Relaxed structures from a DFT study of a Ga dangling bond (backed by three N) near the interface of SiO2 on the polar faces of Al0.25Ga0.75N

They can include metastable forms and reference structures, such as a clean host or a free molecule. Learned potentials proposed many of the starting structures, and made any amorphous part.

A reaction's end (Al20ClGa59H6N75O73Si33, net moment 1 μB), relaxed in r2SCAN:
267
Lattice="11.4786 0 0 -0.4415 11.4701 0 0.8757 -0.6175 24.9292" pbc="T T T"
N 2.263 8.831 0.439
N 8.461 7.167 0.48
N 4.584 11.047 0.57
N 9.365 4.148 0.668
N 6.206 4.886 0.736
N 3.259 5.709 0.705
N 0.124 6.439 0.682
N 5.388 7.919 0.668
N 0.995 3.387 0.832
N 10.716 9.552 0.827
N 7.744 10.309 0.821
N 1.835 0.404 0.853
N 10.335 1.127 0.913
N 7.184 1.893 0.852
N 4.09 2.691 0.948
Ga 7.994 5.397 1.24
Ga 1.883 7.022 1.25
Ga 10.255 7.702 1.216
Ga 4.058 9.286 1.202
Ga 6.753 0.073 1.328
Ga 3.702 0.839 1.287
Ga 11.116 4.692 1.319
Ga 7.181 8.502 1.289
Al 1.01 10.057 1.267
Al 0.554 1.649 1.442
Ga 8.971 2.383 1.385
Ga 2.744 3.97 1.416
Al 4.981 6.164 1.363
Al 9.445 10.847 1.41
Ga 5.87 3.16 1.485
N 7.986 5.44 3.227
N 1.928 7.006 3.237
N 10.229 7.712 3.195
N 7.11 8.476 3.236
N 4.06 9.218 3.202
N 1.055 9.976 3.183
N 6.723 0.082 3.279
N 3.678 0.847 3.265
N 0.582 1.641 3.304
N 8.925 2.4 3.328
N 2.761 3.993 3.349
N 11.125 4.684 3.266
N 4.959 6.211 3.263
N 9.397 10.79 3.285
N 5.86 3.199 3.397
Al 5.373 7.981 3.849
Ga 10.734 9.496 3.838
Ga 1.902 0.322 3.858
Ga 10.277 1.121 3.9
Ga 7.161 1.868 3.945
Ga 4.072 2.645 3.929
Ga 0.985 3.431 3.932
Ga 9.346 4.203 3.902
Al 6.269 4.968 3.905
Al 3.215 5.743 3.896
Ga 0.121 6.475 3.854
Ga 8.465 7.214 3.866
Al 2.335 8.753 3.861
Ga 7.61 10.268 3.884
Ga 4.522 11.013 3.898
N 1.881 0.331 5.805
N 10.264 1.115 5.833
N 9.39 4.211 5.849
N 6.264 4.965 5.801
N 3.179 5.753 5.801
N 0.14 6.445 5.832
N 8.461 7.236 5.818
N 5.352 8.02 5.762
N 2.35 8.732 5.786
N 10.716 9.506 5.787
N 7.559 10.305 5.837
N 7.134 1.836 5.88
N 4.056 2.641 5.871
N 0.945 3.44 5.864
N 4.537 11 5.868
Ga 0.56 1.617 6.448
Ga 8.924 2.395 6.431
Ga 2.731 3.956 6.446
Al 11.13 4.691 6.43
Al 1.879 6.985 6.411
Ga 10.243 7.729 6.415
Al 4.078 9.246 6.441
Ga 1.005 10.017 6.428
Ga 9.365 10.784 6.398
Al 6.705 0.084 6.452
Ga 3.638 0.835 6.466
Ga 5.837 3.178 6.476
Ga 8.02 5.451 6.486
Ga 4.954 6.241 6.495
Ga 7.115 8.503 6.46
N 6.694 0.107 8.342
N 11.128 4.666 8.316
N 1.882 6.973 8.319
N 9.354 10.782 8.325
N 3.596 0.875 8.427
N 0.586 1.573 8.394
N 8.914 2.387 8.351
N 5.797 3.214 8.434
N 2.76 3.919 8.387
N 7.966 5.424 8.439
N 10.201 7.744 8.36
N 7.065 8.477 8.424
N 4.105 9.22 8.36
N 0.997 10.071 8.392
N 4.999 6.237 8.495
Ga 10.242 1.102 8.941
Al 4.052 2.664 8.945
Ga 0.076 6.464 8.894
Al 1.873 0.34 9.017
Ga 7.147 1.899 9.005
Ga 0.979 3.39 9.009
Ga 9.358 4.164 8.993
Ga 3.211 5.688 9.043
Ga 8.426 7.221 9.038
Ga 2.316 8.766 8.968
Ga 10.677 9.534 8.967
Ga 7.584 10.281 8.962
Ga 4.504 11.032 8.998
Al 6.255 4.934 9.124
Al 5.361 8.003 9.139
N 10.239 1.121 10.849
N 4.017 2.688 10.796
N 11.58 6.502 10.826
N 9.381 4.106 10.908
N 2.289 8.72 10.936
N 10.653 9.552 10.915
N 7.602 10.291 10.874
N 1.871 0.33 10.97
N 7.205 1.907 10.951
N 0.944 3.321 10.952
N 3.137 5.725 11.039
N 8.426 7.207 10.995
N 4.48 11.02 10.969
N 6.256 4.909 11.084
N 5.303 8.07 11.121
Al 1.816 6.971 11.252
Ga 3.682 0.927 11.4
Ga 6.716 0.117 11.511
Al 0.491 1.557 11.511
Al 8.962 2.37 11.531
Ga 11.145 4.674 11.489
Ga 10.209 7.725 11.489
Ga 9.333 10.839 11.479
Ga 5.766 3.061 11.595
Ga 0.955 9.995 11.573
Ga 2.694 3.878 11.669
Ga 8.093 5.377 11.663
Ga 7.155 8.55 11.666
Al 3.936 9.344 11.712
Ga 4.933 6.215 11.791
O 5.172 2.045 13.077
H 10.606 8.114 13.128
O 11.704 1.106 13.159
O 9.251 2.189 13.232
H 2.744 3.747 13.188
O 11.388 5.245 13.197
O 6.895 -0.176 13.267
O 3.185 9.728 13.273
O 8.706 5.288 13.363
O 7.653 8.907 13.407
O 5.032 6.069 13.613
O 9.105 11.1 13.61
Cl 0.335 9.208 13.682
Si 10.28 1.159 13.915
Si 7.569 10.407 13.991
Si 10.103 5.281 14.163
Si 5.312 2.257 14.686
O 3.31 7.626 14.811
Si 3.284 9.232 14.831
O 6.47 3.415 14.864
Si 4.232 6.311 14.995
O 10.124 6.623 15.115
O 3.834 2.644 15.233
O 10.263 4.054 15.198
O 3.12 5.149 15.238
O 4.716 9.797 15.259
O 5.723 0.955 15.54
O 10.613 1.498 15.461
O 7.177 10.556 15.556
O 1.243 3.192 15.664
Si 2.779 3.695 15.851
O 7.877 5.577 15.947
O 2.125 9.62 15.93
Si 11.145 2.966 15.981
Si 5.627 10.91 15.966
Si 7.239 4.059 16.14
O 5.198 6.507 16.323
Si 9.048 6.704 16.312
O 8.772 8.305 16.58
O 11.058 9.719 16.72
O 8.268 2.988 16.782
Si 1.126 9.447 17.212
O 6.074 4.243 17.259
O 3.018 3.8 17.428
Si 9.603 9.434 17.426
O 5.284 10.698 17.513
O 10.753 3.088 17.558
Si 5.72 5.761 17.695
O 9.607 6.205 17.75
O 8.691 10.748 17.756
O 1.183 7.978 17.952
Si 9.218 2.977 18.109
O 1.578 10.58 18.299
O 7.049 6.305 18.508
O 4.49 5.683 18.727
Si 3.233 4.654 18.762
O 9.082 1.615 18.947
Si 8.564 5.805 18.933
O 10.027 8.939 18.917
O 1.947 5.597 19.012
Si 5.577 -0.376 19.062
Si 8.625 0.081 19.102
O 8.728 4.194 19.08
O 4.619 0.933 19.203
Si 1.49 7.116 19.317
O 7.068 0.061 19.456
Si 1.826 -0.305 19.805
O 3.534 3.497 19.835
O 4.606 9.759 19.852
O 2.188 1.263 19.951
Si 3.677 1.916 20.108
O 2.688 7.907 20.06
O 9.019 6.534 20.296
O 11.69 6.885 20.314
Si 10.12 9.854 20.263
O 11.352 10.886 20.263
O 8.839 10.81 20.387
Si 3.392 9.181 20.766
O 2.33 10.397 20.866
Si 10.299 7.131 21.093
O 10.207 8.719 21.389
O 4.349 1.945 21.57
O 5.765 -0.25 22.094
O 3.69 8.705 22.301
Si 5.24 1.16 22.631
O 10.148 6.446 22.593
O 6.175 8.619 23.137
O 5.333 4.168 23.227
O 1.567 7.298 23.207
O 11.477 4.242 23.276
O 2.734 4.691 23.323
O 6.442 1.922 23.415
O 10.161 1.904 23.365
O 8.764 4.104 23.362
O 7.397 6.243 23.381
O 1.524 0.876 23.477
O 4.672 6.593 23.518
O 8.743 8.318 23.535
Ga 5.992 10.349 23.517
O 8.175 -0.573 23.552
Si 2.684 8.383 23.551
O 10.313 10.349 23.616
O 4.108 0.632 23.749
Ga 7.005 3.715 23.723
Ga 1.17 5.564 23.655
Si 8.956 6.733 23.664
O 1.953 9.851 23.663
Si 10.187 3.45 23.78
Si 4.184 5.063 23.83
Si 6.141 7.219 23.818
Ga 11.256 0.592 23.86
Si 2.683 -0.067 24.02
Si 8.839 9.846 23.977
H 1.903 2.759 24.735
H 11.539 9.029 24.734
H 8.013 1.252 24.756
H 5.061 2.129 24.866

A reaction's end (Al20ClGa59H6N75O73Si33, net moment 1 μB), relaxed in r2SCAN:
267
Lattice="11.4786 0 0 -0.4415 11.4701 0 0.8757 -0.6175 24.9292" pbc="T T T"
N 2.276 8.82 0.424
N 8.473 7.159 0.478
N 4.602 11.041 0.558
N 9.381 4.135 0.659
N 6.224 4.873 0.725
N 3.279 5.695 0.69
N 0.14 6.424 0.675
N 5.404 7.911 0.656
N 1.014 3.371 0.823
N 10.729 9.54 0.824
N 7.759 10.305 0.823
N 1.851 0.391 0.851
N 10.351 1.116 0.913
N 7.202 1.883 0.851
N 4.111 2.676 0.935
Ga 8.012 5.384 1.238
Ga 1.902 7.006 1.239
Ga 10.272 7.688 1.213
Ga 4.075 9.277 1.19
Ga 6.766 0.064 1.331
Ga 3.721 0.826 1.283
Ga 11.134 4.675 1.313
Ga 7.196 8.495 1.288
Al 1.026 10.042 1.262
Al 0.571 1.637 1.442
Ga 8.989 2.373 1.389
Ga 2.765 3.954 1.404
Al 5.001 6.153 1.353
Al 9.462 10.835 1.415
Ga 5.888 3.15 1.483
N 8.011 5.419 3.222
N 1.954 6.981 3.223
N 10.253 7.691 3.189
N 7.136 8.457 3.234
N 4.087 9.199 3.189
N 1.078 9.955 3.177
N 6.748 0.064 3.281
N 3.705 0.828 3.257
N 0.604 1.622 3.303
N 8.949 2.383 3.332
N 2.786 3.969 3.337
N 11.148 4.66 3.257
N 4.988 6.19 3.253
N 9.42 10.771 3.288
N 5.885 3.182 3.395
Ga 1.93 0.304 3.848
Ga 0.146 6.449 3.845
Al 5.4 7.959 3.843
Al 2.364 8.728 3.846
Ga 10.757 9.472 3.836
Ga 10.301 1.102 3.906
Ga 7.183 1.85 3.948
Ga 4.098 2.624 3.93
Ga 1.011 3.413 3.93
Ga 9.372 4.187 3.908
Al 6.297 4.948 3.908
Al 3.245 5.716 3.885
Ga 8.491 7.192 3.866
Ga 7.633 10.247 3.888
Ga 4.545 10.992 3.896
N 1.919 0.31 5.791
N 10.294 1.089 5.842
N 6.303 4.937 5.806
N 3.217 5.713 5.784
N 0.17 6.407 5.814
N 8.495 7.204 5.818
N 5.389 7.989 5.754
N 2.39 8.697 5.762
N 10.744 9.475 5.787
N 7.588 10.274 5.847
N 7.164 1.81 5.885
N 4.09 2.611 5.873
N 0.975 3.415 5.861
N 9.423 4.189 5.857
N 4.566 10.972 5.864
Ga 0.601 1.592 6.44
Ga 8.951 2.377 6.431
Al 11.165 4.662 6.447
Al 1.913 6.944 6.386
Ga 10.282 7.683 6.411
Al 4.114 9.214 6.434
Ga 1.05 9.988 6.393
Ga 9.395 10.756 6.399
Al 6.73 0.058 6.452
Ga 3.673 0.805 6.472
Ga 5.867 3.154 6.485
Ga 2.762 3.926 6.455
Ga 8.054 5.426 6.509
Ga 4.984 6.21 6.497
Ga 7.149 8.462 6.462
N 6.719 0.078 8.348
N 11.168 4.623 8.338
N 1.922 6.913 8.267
N 4.155 9.179 8.347
N 1.058 10.035 8.338
N 9.386 10.751 8.344
N 3.637 0.834 8.443
N 0.633 1.535 8.386
N 8.942 2.368 8.353
N 5.834 3.185 8.446
N 2.793 3.872 8.392
N 10.258 7.687 8.355
N 7.113 8.425 8.434
N 8.01 5.401 8.473
N 5.036 6.202 8.486
Ga 10.289 1.105 8.898
Ga 0.158 6.422 8.937
Ga 2.347 8.686 8.932
Ga 10.763 9.479 8.884
Ga 7.587 10.235 8.929
Al 1.907 0.286 9.009
Ga 7.181 1.872 9.015
Al 4.089 2.63 8.959
Ga 1.021 3.347 9.035
Ga 9.399 4.135 9.029
Ga 4.536 10.978 9.011
Al 6.286 4.912 9.141
Ga 3.235 5.658 9.057
Ga 8.497 7.193 9.077
Al 5.396 7.957 9.137
N 10.281 1.103 10.827
N 4.066 2.628 10.815
N 2.322 8.633 10.836
N 10.759 9.517 10.823
N 0.187 6.449 10.857
N 7.621 10.244 10.869
N 1.899 0.265 10.97
N 7.246 1.867 10.961
N 0.973 3.248 10.992
N 9.415 4.052 10.956
N 3.198 5.647 11.007
N 4.526 10.958 11.021
N 6.299 4.89 11.104
N 8.539 7.205 11.069
N 5.347 8.034 11.131
Ga 9.402 10.775 11.134
Ga 3.699 0.866 11.37
Ga 6.763 0.088 11.537
Al 0.528 1.472 11.54
Ga 11.193 4.643 11.507
Ga 10.367 7.727 11.486
Al 8.995 2.308 11.566
Ga 5.81 3.038 11.608
Al 1.905 6.908 11.559
Ga 1.073 9.895 11.593
Ga 2.741 3.843 11.672
Ga 8.135 5.351 11.688
Ga 7.197 8.504 11.683
Al 3.899 9.253 11.663
Ga 4.936 6.178 11.815
O 5.27 2.081 13.131
O 2.824 9.656 13.122
O 11.686 0.877 13.171
H 2.77 3.704 13.194
O 11.341 5.185 13.233
O 7.133 -0.027 13.3
O 9.276 1.997 13.275
O 8.663 5.25 13.415
Cl 11.33 8.668 13.466
O 7.606 8.91 13.46
O 5.06 6.139 13.654
Si 10.363 1.129 14.043
Si 7.438 10.341 14.143
Si 10.068 5.264 14.197
O 9.147 10.979 14.231
H 9.814 10.269 14.37
Si 5.342 2.393 14.714
Si 3.07 9.374 14.73
O 6.469 3.568 14.88
O 3.564 7.872 14.936
Si 4.285 6.432 15.037
O 4.258 10.427 14.967
O 3.845 2.794 15.199
O 10.217 4.045 15.245
O 10.097 6.602 15.154
O 3.099 5.33 15.272
O 10.777 1.555 15.531
O 6.803 10.387 15.62
O 5.828 1.181 15.677
O 1.259 3.362 15.711
Si 2.808 3.848 15.85
O 1.864 9.609 15.802
Si 5.347 11.066 15.949
O 7.844 5.62 16.002
Si 11.186 3.06 16.051
Si 7.226 4.11 16.195
Si 9.017 6.722 16.336
O 5.218 6.523 16.401
O 8.685 8.323 16.539
O 10.92 9.749 16.667
O 8.268 3.025 16.794
Si 0.984 9.469 17.163
O 6.084 4.256 17.342
O 3.098 3.868 17.421
Si 9.489 9.452 17.4
O 4.883 10.68 17.432
O 10.752 3.14 17.619
O 8.602 10.789 17.664
Si 5.703 5.771 17.774
O 9.575 6.269 17.791
O 1.073 8.012 17.918
Si 9.199 3.01 18.131
O 1.451 10.608 18.243
O 7.025 6.334 18.579
Si 3.196 4.689 18.786
O 4.477 5.69 18.817
O 9.027 1.628 18.934
O 1.89 5.63 18.945
O 9.908 8.962 18.885
Si 5.409 -0.349 18.983
Si 8.517 0.104 19.013
Si 8.541 5.836 18.972
O 8.713 4.223 19.102
O 6.938 0.077 19.212
O 4.508 0.988 19.181
Si 1.428 7.144 19.27
Si 1.706 -0.304 19.77
O 4.51 9.814 19.843
O 3.385 3.515 19.869
O 2.096 1.252 19.97
O 2.657 7.905 19.986
Si 3.573 1.935 20.126
Si 9.992 9.884 20.229
O 11.212 10.931 20.2
O 8.993 6.546 20.34
O 11.652 6.939 20.3
O 8.676 10.803 20.31
Si 3.307 9.182 20.732
O 2.182 10.345 20.817
Si 10.275 7.169 21.106
O 10.129 8.763 21.362
O 4.298 1.939 21.565
O 5.785 -0.234 22.063
O 3.649 8.703 22.252
Si 5.229 1.162 22.608
O 10.168 6.482 22.604
O 6.153 8.624 23.124
O 5.354 4.187 23.197
O 1.566 7.288 23.198
O 8.776 4.098 23.348
O 11.48 4.242 23.258
O 2.748 4.686 23.311
O 6.429 1.929 23.39
O 10.178 1.896 23.354
O 7.404 6.244 23.368
O 8.188 -0.575 23.542
O 1.536 0.866 23.474
O 4.672 6.6 23.508
O 8.727 8.319 23.544
Si 2.685 8.371 23.537
Ga 6.001 10.36 23.496
O 10.322 10.342 23.611
O 4.12 0.606 23.734
Ga 7.015 3.714 23.712
Ga 1.18 5.552 23.651
Si 8.96 6.735 23.669
O 1.956 9.84 23.661
Si 10.198 3.442 23.77
Si 4.198 5.063 23.815
Si 6.146 7.222 23.806
Ga 11.268 0.584 23.864
Si 2.692 -0.08 24.021
Si 8.848 9.846 23.982
H 1.92 2.739 24.727
H 11.551 9.018 24.733
H 8.038 1.24 24.754
H 5.093 2.109 24.853

A reaction's end (Al20ClGa59H6N75O73Si33, net moment 1 μB), relaxed in r2SCAN under constraints:
267
Lattice="11.4786 0 0 -0.4415 11.4701 0 0.8757 -0.6175 24.9292" pbc="T T T"
N 2.27 8.817 0.424
N 8.468 7.155 0.477
N 4.595 11.036 0.557
N 9.375 4.132 0.657
N 6.218 4.87 0.724
N 3.273 5.692 0.688
N 0.134 6.421 0.672
N 5.398 7.907 0.654
N 1.844 0.387 0.85
N 7.195 1.879 0.849
N 1.007 3.368 0.822
N 10.722 9.536 0.823
N 7.751 10.301 0.821
N 10.345 1.113 0.912
N 4.104 2.673 0.935
Ga 8.005 5.381 1.235
Ga 1.895 7.002 1.237
Ga 10.266 7.684 1.21
Ga 4.069 9.273 1.188
Ga 6.759 0.06 1.329
Ga 3.714 0.822 1.281
Ga 11.127 4.672 1.31
Ga 7.189 8.49 1.286
Al 1.019 10.038 1.261
Al 0.564 1.633 1.44
Ga 8.982 2.37 1.386
Ga 2.758 3.951 1.402
Al 4.994 6.149 1.351
Al 9.455 10.831 1.411
Ga 5.88 3.146 1.481
N 8.002 5.414 3.22
N 1.946 6.976 3.222
N 10.244 7.686 3.187
N 7.127 8.453 3.232
N 4.078 9.194 3.187
N 1.069 9.951 3.175
N 6.738 0.06 3.279
N 3.696 0.824 3.256
N 0.596 1.617 3.301
N 8.94 2.378 3.329
N 2.778 3.964 3.335
N 11.139 4.656 3.254
N 4.979 6.186 3.251
N 9.411 10.767 3.285
N 5.875 3.177 3.393
Ga 1.921 0.299 3.847
Ga 0.138 6.444 3.843
Al 5.39 7.954 3.841
Al 2.355 8.723 3.844
Ga 10.748 9.468 3.833
Ga 10.293 1.098 3.902
Ga 7.174 1.846 3.946
Ga 4.089 2.62 3.928
Ga 1.003 3.409 3.928
Ga 9.364 4.182 3.904
Al 6.287 4.944 3.906
Al 3.236 5.712 3.884
Ga 8.481 7.187 3.862
Ga 7.624 10.243 3.884
Ga 4.535 10.987 3.894
N 1.908 0.304 5.79
N 10.283 1.085 5.838
N 6.29 4.931 5.804
N 3.206 5.708 5.783
N 0.16 6.402 5.812
N 8.483 7.198 5.814
N 5.376 7.984 5.751
N 2.379 8.692 5.76
N 10.733 9.469 5.784
N 7.576 10.27 5.842
N 7.153 1.805 5.882
N 4.079 2.606 5.872
N 0.966 3.409 5.859
N 9.412 4.183 5.853
N 4.554 10.967 5.863
Al 6.718 0.054 6.447
Ga 0.59 1.586 6.437
Ga 8.94 2.371 6.428
Al 11.155 4.656 6.443
Al 1.904 6.939 6.385
Ga 10.27 7.677 6.405
Al 4.102 9.208 6.433
Ga 1.039 9.981 6.391
Ga 9.383 10.752 6.393
Ga 3.661 0.8 6.471
Ga 5.856 3.148 6.483
Ga 2.752 3.92 6.454
Ga 8.042 5.419 6.503
Ga 4.973 6.205 6.496
Ga 7.136 8.458 6.454
N 6.706 0.073 8.342
N 8.931 2.362 8.35
N 11.156 4.616 8.334
N 1.912 6.909 8.268
N 4.139 9.173 8.347
N 1.042 10.027 8.336
N 9.371 10.747 8.338
N 3.622 0.827 8.444
N 0.62 1.529 8.385
N 5.82 3.178 8.445
N 2.782 3.867 8.392
N 10.242 7.678 8.351
N 7.096 8.42 8.425
N 7.995 5.391 8.466
N 5.023 6.196 8.486
Ga 10.276 1.099 8.896
Ga 0.148 6.414 8.925
Ga 2.332 8.682 8.942
Ga 10.745 9.474 8.872
Ga 7.572 10.23 8.922
Al 1.891 0.276 9.007
Ga 7.169 1.865 9.012
Al 4.077 2.623 8.961
Ga 1.01 3.341 9.031
Ga 9.387 4.129 9.025
Ga 4.524 10.972 9.008
Al 6.273 4.904 9.139
Ga 3.223 5.653 9.06
Ga 8.473 7.184 9.06
Al 5.382 7.952 9.135
N 10.268 1.094 10.827
N 4.053 2.618 10.819
N 0.175 6.442 10.849
N 2.304 8.633 10.849
N 10.73 9.503 10.811
N 7.602 10.239 10.861
N 1.878 0.252 10.967
N 7.236 1.861 10.956
N 0.964 3.245 10.987
N 9.404 4.046 10.952
N 3.184 5.644 11.012
N 4.515 10.953 11.014
N 6.288 4.883 11.103
N 8.511 7.193 11.055
N 5.336 8.028 11.126
Ga 9.381 10.768 11.13
Ga 3.678 0.851 11.356
Ga 10.335 7.708 11.416
Ga 6.748 0.085 11.535
Al 0.517 1.471 11.535
Ga 11.182 4.635 11.504
Al 8.983 2.303 11.565
Ga 5.801 3.031 11.608
Al 1.888 6.905 11.568
Ga 1.038 9.886 11.602
Ga 2.731 3.837 11.675
Ga 8.122 5.341 11.688
Ga 7.182 8.503 11.68
Al 3.893 9.249 11.667
Ga 4.927 6.174 11.814
O 5.289 2.094 13.142
O 2.887 9.64 13.142
O 11.688 0.907 13.173
H 2.76 3.692 13.197
O 11.35 5.194 13.223
O 7.133 -0.03 13.294
O 9.268 2.009 13.274
O 8.675 5.262 13.41
Cl 11.405 8.802 13.489
O 7.618 8.913 13.451
O 5.067 6.148 13.65
Si 10.361 1.145 14.041
Si 7.452 10.345 14.135
Si 10.081 5.283 14.192
O 9.157 10.989 14.211
H 9.836 10.279 14.31
Si 5.366 2.403 14.724
Si 3.108 9.375 14.751
O 6.487 3.584 14.889
Si 4.304 6.431 15.044
O 3.59 7.873 14.974
O 4.285 10.437 14.998
O 10.11 6.631 15.136
O 3.867 2.795 15.212
O 10.241 4.072 15.249
O 3.118 5.329 15.27
O 10.772 1.573 15.529
O 6.836 10.398 15.619
O 5.862 1.193 15.685
O 1.278 3.361 15.709
O 1.896 9.618 15.818
Si 2.825 3.849 15.854
Si 5.824 -0.391 15.963
Si 11.201 3.072 16.048
O 7.873 5.629 16.005
Si 7.253 4.119 16.203
Si 9.041 6.739 16.334
O 5.247 6.51 16.4
O 8.708 8.338 16.544
O 10.944 9.765 16.683
O 8.297 3.031 16.794
Si 1.009 9.478 17.172
O 3.111 3.879 17.426
O 6.118 4.258 17.358
Si 9.511 9.466 17.41
O 4.936 10.695 17.451
O 10.777 3.15 17.619
O 8.619 10.8 17.679
Si 5.729 5.774 17.78
O 9.603 6.283 17.787
O 1.09 8.019 17.927
Si 9.226 3.019 18.133
O 1.479 10.615 18.254
O 7.05 6.346 18.579
Si 3.218 4.7 18.791
O 4.501 5.698 18.82
O 9.054 1.64 18.942
O 9.926 8.971 18.894
Si 5.439 -0.337 19.002
Si 8.542 0.118 19.03
O 1.914 5.642 18.956
Si 8.568 5.848 18.968
O 8.741 4.236 19.1
O 6.964 0.096 19.246
O 4.53 0.994 19.195
Si 1.447 7.154 19.279
Si 1.73 -0.292 19.777
O 3.411 3.525 19.872
O 4.536 9.819 19.853
O 2.111 1.267 19.967
O 2.671 7.923 19.994
Si 3.589 1.944 20.13
Si 10.016 9.89 20.239
O 11.239 10.934 20.211
O 9.015 6.557 20.338
O 11.673 6.942 20.309
O 8.705 10.816 20.325
Si 3.327 9.196 20.741
O 2.213 10.368 20.828
Si 10.293 7.174 21.112
O 10.152 8.767 21.371
O 4.3 1.946 21.575
O 5.783 -0.233 22.066
O 3.656 8.71 22.263
Si 5.227 1.161 22.614
O 10.174 6.481 22.608
O 6.155 8.62 23.122
O 5.351 4.185 23.196
O 1.569 7.283 23.193
O 8.773 4.097 23.346
O 11.478 4.236 23.258
O 2.744 4.682 23.308
O 6.426 1.927 23.398
O 10.171 1.893 23.352
O 7.403 6.242 23.366
O 8.182 -0.578 23.542
O 1.531 0.863 23.473
O 4.669 6.597 23.506
O 8.727 8.316 23.539
Si 2.683 8.37 23.538
Ga 5.995 10.355 23.497
Ga 1.176 5.549 23.647
O 10.317 10.34 23.614
O 4.115 0.6 23.736
Ga 7.012 3.713 23.712
Si 8.959 6.732 23.666
O 1.947 9.836 23.661
Si 10.193 3.439 23.768
Si 4.194 5.06 23.813
Si 6.144 7.218 23.804
Ga 11.263 0.582 23.863
Si 2.685 -0.084 24.019
Si 8.842 9.842 23.98
H 1.913 2.736 24.725
H 11.544 9.014 24.731
H 8.03 1.236 24.753
H 5.086 2.107 24.853
